Computed values

W substituting for Ga near the a-HfO2/a-InGa3Zn2O8 interface, 1.5 Å into the amorphous InGa3Zn2O8 from interface 1; HSE06 (remark: one site in one model; shallow levels aren't counted; includes a wider rearrangement of the stack); stable charge across the gap of amorphous InGa3Zn2O8 3 e
oxygen vacancy near the a-Al2O3/a-InGa3Zn2O8 interface, 6.5 Å into the amorphous InGa3Zn2O8 from interface 2, at a site bonded to 1 Ga + 2 In + 1 Zn; r²SCAN (remark: one site in one model; shallow levels aren't counted; a nearby site is lower; a lower state of another sort isn't counted; a lower structure may be missing); stable charge across the gap of amorphous InGa3Zn2O8 2 e